Simulation summary

r²SCAN+rVV10 run on hydroxylated m-ZrO2(-111), bridging OH coverage 4.5 nm⁻², reaction MoCl5 → MoCl4* + Cl* at a full inhibitor layer of butylphosphonic acid (bound by BuPO3H2 + OH* → PC4H10O3* + H2O; 4.5 per nm²), less one molecule per cell,, A = 1.33 nm² per cell (remark: an unconfirmed saddle; the reference layer relaxed to a lower form) finished: partial charge of the reacting Zr atom at the transition state from Bader analysis = 2.63 e, partial charge of the reacting O atom at the transition state from Bader analysis = -1.20 e, partial charge of the reacting Mo atom at the transition state from Bader analysis = 2.13 e, partial charge of the reacting Cl atom at the transition state from Bader analysis = -0.58 e
r²SCAN+rVV10 run on β-ZrF4(100) bearing one additional ZrF4 unit, ligand transfer F* + Hhfac → hfac* + HF, which hands hfac to the added Zr atom (originally bonded to 6 F), surface area of 1.54 nm² per cell (remark: the saddle may be that of another motion) finished: TS Bader partial charge on the reacting Zr atom = 2.85 e, TS Bader partial charge on the reacting F atom = -0.73 e, TS Bader partial charge on the reacting H atom = 0.77 e
r²SCAN+rVV10 run on α-cristobalite SiO2(101) with 4.9 single silanols per nm², etch step (*O)3ZrF + HF(g) → (*O)2ZrF2···*OH (HF adding across the Zr-O back bond; Zr in place of the reacting Si atom), 1.63 nm² cell (remark: charges from the smooth valence density) finished: net atomic charge of the reacting Zr in the TS from Bader analysis = 2.70 e, net atomic charge of the reacting O in the TS from Bader analysis = -1.48 e, net atomic charge of the reacting F in the TS from Bader analysis = -0.77 e, net atomic charge of the reacting H in the TS from Bader analysis = 0.72 e